First-principles data

barium titanate [P4mm], tetragonal perovskite structure, in shear on (010) along [100], other stresses relaxed | DFT (r2SCAN) (remark: in r2SCAN the structure is unstable, or nearly so, even before it's strained) | distance between the Ba-O neighbours that the load stretches most (at 0% shear strain): 2.813 Å | distance between the Ba-O neighbours that the load stretches most (at 1.4% shear strain): 2.833 Å | distance between the Ba-O neighbours that the load stretches most (at 3.5% shear strain): 2.863 Å | distance between the Ba-O neighbours that the load stretches most (at 7% shear strain): 2.915 Å | distance between the Ba-O neighbours that the load stretches most (at 10.5% shear strain): 2.969 Å | distance between the Ba-O neighbours that the load stretches most (at 14% shear strain): 3.025 Å